First-principles data

Q: What does PET-OMat-S (machine-learned potential) give for Ta4VSi (Amm2)?
A: The shear modulus (Hill average) is 43.57 GPa, the Young's modulus (Hill average) is 121.2 GPa, the highest zone-centre vibration of the computed cell is 288.9 cm⁻¹, the energy of mixing from V5Si and Ta5Si in the Cmmm structure is 22.7 meV/atom, the Poisson's ratio (Hill average) is 0.391 and the longitudinal speed of sound in a polycrystal is 4.265 km/s.

Task: estimate the MACE-MPA-0 (machine-learned potential) result for cubic BeCr₄Ru₈Sn₃ (Pm-3m) (remark: not the ground state).
Answer: shear modulus (Hill average) 83.48 GPa, Young's modulus (Hill average) 218.3 GPa, highest zone-centre vibration of the computed cell 367.2 cm⁻¹, energy of mixing from CrRu2Sn and CrRu2Be in the Fm-3m structure 39.62 meV/atom, Poisson's ratio (Hill average) 0.308 and longitudinal speed of sound in a polycrystal 5.488 km/s

Q: What does SevenNet-0 (machine-learned potential) give for tetragonal Al₅CaGaIr (P4mm)?
A: The shear modulus (Hill average) is 20.65 GPa, the Young's modulus (Hill average) is 57.17 GPa, the highest zone-centre vibration of the computed cell is 349.5 cm⁻¹, the energy of mixing from CaIrGa6 and CaIrAl6 in the P4/mmm structure is -63.54 meV/atom, the Poisson's ratio (Hill average) is 0.384 and the longitudinal speed of sound in a polycrystal is 4.837 km/s.

Task: estimate the PBEsol result for trigonal Cd₃S₂Te₂Zn (P3m1).
Answer: shear modulus (Hill average) 16.29 GPa, Young's modulus (Hill average) 44.20 GPa, elastic constant C11 74.30 GPa, elastic constant C12 41.55 GPa, elastic constant C13 35.32 GPa and elastic constant C33 90.11 GPa

Task: estimate the PET-OMat-S (machine-learned potential) result for tetragonal Ge₃WZr₄ (I4/mcm).
Answer: shear modulus (Hill average) 61.57 GPa, Young's modulus (Hill average) 161.2 GPa, elastic constant C11 251.7 GPa, elastic constant C12 102.0 GPa, elastic constant C13 71.51 GPa and elastic constant C33 271.7 GPa

Task: estimate the HSE06 result for tetragonal H₄PdRb₂ (I4/mmm).
Answer: shear modulus (Hill average) 6.55 GPa, Young's modulus (Hill average) 16.91 GPa, elastic constant C11 21.38 GPa, elastic constant C12 8.75 GPa, elastic constant C13 8.58 GPa and elastic constant C33 27.92 GPa

Task: estimate the PET-MAD-S 1.6 (machine-learned potential) result for monoclinic Cd₃Mg₂Se₂Te₃ (Cm).
Answer: shear modulus (Hill average) 14.26 GPa, Young's modulus (Hill average) 38.32 GPa, Poisson's ratio (Hill average) 0.344, longitudinal speed of sound in a polycrystal 3.506 km/s, transverse speed of sound in a polycrystal 1.710 km/s and elastic Debye temperature 181.0 K

Q: What does MACE-MPA-0+D3(BJ) (machine-learned potential) give for triclinic K₇Pd₄RbS₄Se₄ (P1)?
A: The shear modulus (Hill average) is 16.01 GPa, the Young's modulus (Hill average) is 41.27 GPa, the highest zone-centre vibration of the computed cell is 317.6 cm⁻¹, the energy of mixing from Rb2PdSSe and K2PdSSe in the Cm structure is 2.009 meV/atom, the Poisson's ratio (Hill average) is 0.289 and the longitudinal speed of sound in a polycrystal is 3.643 km/s.

Q: What does PET-OMAD-S (machine-learned potential) give for trigonal B₃GaN₃P (P3m1)?
A: The shear modulus (Hill average) is 148.1 GPa, the Young's modulus (Hill average) is 366.3 GPa, the elastic constant C11 is 384.8 GPa, the elastic constant C12 is 138.1 GPa, the elastic constant C13 is 112.7 GPa and the elastic constant C33 is 631.9 GPa.

Task: estimate the PET-OMAD-S (machine-learned potential) result for orthorhombic Ag₂SSe₂Si (Cmc2₁).
Answer: shear modulus (Hill average) 15.77 GPa, Young's modulus (Hill average) 43.10 GPa, highest zone-centre vibration of the computed cell 456.8 cm⁻¹, Poisson's ratio (Hill average) 0.366, longitudinal speed of sound in a polycrystal 3.742 km/s and transverse speed of sound in a polycrystal 1.718 km/s

Task: estimate the PET-OMAD-S (machine-learned potential) result for monoclinic AgCuSSe₂Si (P2₁).
Answer: shear modulus (Hill average) 19.48 GPa, Young's modulus (Hill average) 53.04 GPa, highest zone-centre vibration of the computed cell 439.4 cm⁻¹, energy of mixing from Cu2SiSSe2 and Ag2SiSSe2 in the Cmc21 structure 4.662 meV/atom, Poisson's ratio (Hill average) 0.361 and longitudinal speed of sound in a polycrystal 4.152 km/s

Task: estimate the PET-OMAD-S (machine-learned potential) result for monoclinic AlGaInP₃ (Cm).
Answer: shear modulus (Hill average) 34.06 GPa, Young's modulus (Hill average) 87.47 GPa, highest zone-centre vibration of the computed cell 454.7 cm⁻¹, energy of mixing from InGa2P3 and InAl2P3 in the C2/m structure -2.426 meV/atom, Poisson's ratio (Hill average) 0.284 and Vickers hardness (empirical estimate) 5.143 GPa